DFT results

gallium nitride (GaN), Au-for-Ga substitution (AuGa), charge 0, spin 1, about Cs symmetry, nucleus: Ga with 4 N at 1.93 to 1.95 Å, 3.34 Å from the atom with the most spin / DD-PBE0 on HSE06 geometries (remark: the ground state is unsure; the isotropic part lacks core polarization) / isotropic hf interaction constant a of ⁶⁹Ga: -20.6 MHz / anisotropic part (A∥ − a_iso)/2 of the ⁶⁹Ga hyperfine interaction: 0.95 MHz
beta-gallium(III) oxide in C2/m, monoclinic, Hf-for-Ga substitution complexed with interstitial O (Hf(Ga)–Oᵢ), charge 0, spin 1/2, on the Ga site with 6 O at a mean 2.00 Å, about C1 symmetry, nucleus: Ga with 4 O at 1.83 to 1.89 Å, 2.37 Å from the atom with the most spin / DD-PBE0 on HSE06 geometries (remark: this charge is never the stable one; the isotropic part lacks core polarization) / isotropic hf interaction constant a of ⁶⁹Ga: -42.9 MHz / anisotropic part (A∥ − a_iso)/2 of the ⁶⁹Ga hyperfine interaction: -1.20 MHz